DFT results

We ran HSE06 hybrid DFT on strontium gallate (SrGa2O4) in Ama2 and found that its theoretical largest energy gap near the Fermi level is 4.531 eV and its theoretical E_LUMO − E_HOMO is 4.531 eV. Measurements on SrGa2O4 (phase not stated) find an optical gap of 4.7 eV (optical absorption).